First-principles data

At the rev-vdW-DF2 level, Bi1 Br1 H1 I1 [P3m1] shows a volume per atom of 25.9 Å³/atom.
According to PET-MAD-S 1.6 (machine-learned potential), In6Al2Sb3As5 [R3m] (at 1 GPa) has a volume per atom of 28.8 Å³/atom.